Ni(tmeda)(C2H5)Cl adsorbed on Al/Ni-terminated NiAl(110), tmeda: tetramethylethylenediamine by rev-vdW-DF2 => Bader net charge Q_ads -0.06 e, ΔΦ (after minus before adsorption) at one adsorbate per 1.64 nm² -1.66 eV, highest harmonic vibrational frequency of the adsorbate 3071 cm-1
TiCl4 adsorbed on bare Ru(10-10), coverage 1.09 per nm², intact by r2SCAN+rVV10 => sum of the net atomic Bader charges over the adsorbate -0.66 e, adsorbate-induced work function change 0.20 eV
adsorbed H atom on CH3C-precovered Ir(111), CH3C precoverage 3.9 × 10¹⁴ cm⁻², 1.03 nm² surface supercell by rev-vdW-DF2 => Bader net charge Q_ads -0.09 e, change in work function due to adsorption 0.00 eV, highest harmonic vibrational frequency of the adsorbate 2092 cm-1
SiF3 adsorbed on Si-terminated PtSi(011) (axes b < a < c) by rev-vdW-DF2 => Bader net charge Q_ads -0.21 e, ΔΦ (after minus before adsorption) at one adsorbate per 1.58 nm² 0.29 eV, highest harmonic vibrational frequency of the adsorbate 906 cm-1
CH3OH adsorbed on Rh(111) precovered with 1.9 acac per nm², 1.57 nm² cell, acac: acetylacetonate by rev-vdW-DF2 => Bader net charge Q_ads 0.07 e, change in work function due to adsorption -0.22 eV, highest harmonic vibrational frequency of the adsorbate 3220 cm-1
bis(N,N'-diisopropylacetamidinato)cobalt adsorbed on hydroxylated α-Al2O3(0001), with 15.3 bridging OH per nm², molecular adsorption, coverage 0.73 nm⁻² by r2SCAN+rVV10 => sum of the net atomic Bader charges over the adsorbate 0.02 e, adsorption-induced change in vacuum level, ΔE_vac -0.31 eV, magnitude of the net Hirshfeld spin moment on the adsorbate 2.96 μ_B
cyclo[C(CH3)CH2CH2CH2CH2CH2] adsorbed on Mo(110) by rev-vdW-DF2 => Bader net charge Q_ads -0.41 e, ΔΦ (after minus before adsorption) at one adsorbate per 1.12 nm² -1.07 eV, highest harmonic vibrational frequency of the adsorbate 3011 cm-1
SiMe3Cl adsorbed on dried amorphous SiO2, with strained, exposed Si and 1.4 free OH per nm², coverage 0.69 per nm², intact by r2SCAN+rVV10 (remark: one small patch, and a learned potential made the glass; the surface is metastable, as it has a lower form) => sum of the net atomic Bader charges over the adsorbate 0.03 e, adsorption-induced change in vacuum level, ΔE_vac -0.01 eV
Ti(N(CH3)2)2Cp adsorbed on Si-terminated TiSi(210) (axes b < c < a) by rev-vdW-DF2 => Bader net charge Q_ads -0.08 e, ΔΦ (after minus before adsorption) at one adsorbate per 1.95 nm² -0.74 eV, highest harmonic vibrational frequency of the adsorbate 3165 cm-1
Al(Me-amd)(CH3) adsorbed on Co(0001), Me-amd: N,N'-dimethylacetamidinate by rev-vdW-DF2 => Bader net charge Q_ads 0.62 e, ΔΦ (after minus before adsorption) at one adsorbate per 0.85 nm² -1.53 eV, highest harmonic vibrational frequency of the adsorbate 3042 cm-1